Computed values

ErN3O9 (P2_1/c, no. 14) | r2SCAN+rVV10 | electron mass within layers 2.9 m_e | electron density of states mass 3.7 m_e | effective density of conduction states at 300 K 1.8e+20 per cm³ | distance to the next conduction band 0.06 eV | hole mass 11 m_e | hole mass within layers 8.6 m_e
InMg2Rb2Cl7 (I4/mmm, no. 139) | r2SCAN+rVV10 | electrons per atom (filled shells, Rb 4p) 6.0 | band centre from the valence band top (filled shells, Rb 4p) -9.32 eV | electrons per atom (filled shells, In 5s) 2.0 | band centre from the valence band top (filled shells, In 5s) -1.49 eV | electrons per atom (filled shells, In 5p) 0.7 | electrons per atom (filled shells, Cl 3p) 5.7
Cu11In9 (P2/m) | r2SCAN | electrons per atom (filled shells, Cu 3d) 9.7 | band centre from the Fermi level (filled shells, Cu 3d) -3.46 eV | electrons per atom (filled shells, In 5s) 1.2 | band centre from the Fermi level (filled shells, In 5s) -5.99 eV | electrons per atom (filled shells, In 5p) 2.4 | band centre from the Fermi level (filled shells, In 5p) -3.69 eV
ScSbO4 (C2/c, no. 15) | r2SCAN | formation energy -2.5 eV per atom
IrAuS2 (P2/c, no. 13) | r2SCAN | mean Bader basin volume (Au) 24.6 Å³ | mean Bader basin volume (Ir) 15.6 Å³ | mean Bader basin volume (S) 17.3 Å³
PdFeP6 (C2/m, no. 12) | r2SCAN | colour CIELAB (L*) 75 | colour CIELAB (a*) 0.00 | colour CIELAB (b*) -1 | colour CIELAB (C*) 1
Zn2Cu2MgSr (P-3m1, no. 164) | r2SCAN | width of hyperbolic range 0.47 eV | mean interband ε2 from 800 to 2500 nm 18
Tl5Te3 (I4/mcm, no. 140) | r2SCAN+rVV10 | band centre from the Fermi level (filled shells, Te 5p) -1.81 eV
Ni9Mn2V (P4/mmm, no. 123) | r2SCAN | largest spin moment within a sphere 3.64 μB
MnW2Se2S4 (Pc) | r2SCAN+rVV10 shifted to the HSE06 gap | refractive index at long wavelengths 3.48 | electronic permittivity 12.1 | refractive index at 589 nm 4.34 | birefringence at long wavelengths 0.730 | birefringence at 589 nm 1.687 | onset of direct absorption at 1 per μm 1.34 eV
C6H8AgN3O2 (P21) | r2SCAN+rVV10 | bulk over shear modulus 2.85 | longitudinal sound speed 3.92 km/s | transverse sound speed 1.92 km/s | mean sound speed 2.15 km/s | Debye temperature 306 K | minimum lattice thermal conductivity 0.99 W/(m K)
AgRb3I2 (I4/mmm, no. 139) | r2SCAN+SOC | valence spin splitting 0.00 meV | valence spin splitting coefficient α 0.00 eV Å | conduction spin splitting 0.00 meV | conduction spin splitting coefficient α 0.00 eV Å
CaPd5Ga2 (Immm) | r2SCAN | mean Bader charge (Ca) 1.46 e | mean Bader charge (Pd) -0.48 e | mean Bader charge (Ga) 0.47 e
Lu2GeBr2 (R-3m, no. 166) | r2SCAN+rVV10 | distance to the next valence band 0.00 eV
GaIn2Pt2PdZr3 (Amm2, no. 38) | r2SCAN | states at Fermi level with spin-orbit coupling 0.26 per eV per atom
magnesiochromite (Cr2MgO4) | r2SCAN+U | energy above hull 0.0 meV/atom | density 4.39 g/cm³ [observed: density 4.39 g/cm³ (293 K)]